Simulation summary

silver(II) fluorosulfate (P2₁/c, #14), V_F× center, in the fluorine-rich limit, 4e position at fractional coordinates 0.11, 0.08, 0.44 by r²SCAN -> E_form 3.08 eV
Co₅B₂P (I4/mcm, #140), V_Co× center, 4c site (0, 0, 0), under Co-rich conditions by r²SCAN -> E_form 0.22 eV
Ba2RuRhGe2 (P-4m2) by r2SCAN+rVV10 -> volume 25.9 Å^3/atom
MgCd₄Te₅ (R3m, #160), V_Mg center by r2SCAN+rVV10 with HSE06 band edges -> zero-phonon energy for electron capture at a centre of charge -1 0.98 eV, relaxation energy E_rel (electron capture, initial charge -1) 0.44 eV, ⟨ħω⟩ (e⁻ capture, initial q = -1) 19 meV, lower bound on the electron–phonon coupling strength (Huang–Rhys S) for electron capture at defect charge -1 22.9, classical ΔEb for nonradiative electron capture at charge -1 0.16 eV, PL band maximum ħω_max for radiative capture of a CBM electron in charge state -1 0.54 eV